Calculated properties

transition state of the gas-phase ligand exchange SiH2(CH3)(N(CH3)2) + Al(CH3)3 → SiH(CH3)2(N(CH3)2) + AlH(CH3)2, along the singlet reaction coordinate
functional: ωB97X-D3(BJ)
Al-H distance (forming bond): 1.68 Å
Al-H Mayer bond order (forming bond): 0.42